Calculated properties

an O vacancy in amorphous In-Ga-Zn oxide (In:Ga:Zn = 2:1:1) / HSE06 (relaxed in HSE06) (remark: a learned potential made the glass; not checked against measurements) / SD across samples of the long-range migration barrier (from the deepest site), charge +2 0.18 eV